DFT results

| compound | space group | method | result |
|---|---|---|---|
| InGaAl3N5 | R3m, rhombohedral | r²SCAN | ρ 4.806 g/cm3; mean nearest-neighbour distance 1.917 Å; length of lattice vector a 3.188 Å; length of lattice vector c 39.51 Å; average distance from the N site to its 4 nearest neighbors 1.963 Å |
| Ta2MoCB2 | Pm, monoclinic | r²SCAN | ρ 11.72 g/cm3; mean nearest-neighbour distance 1.929 Å; length of lattice vector a 4.732 Å; b-axis lattice constant 3.196 Å; length of lattice vector c 4.797 Å; cell angle beta (conventional cell) 106.4 ° |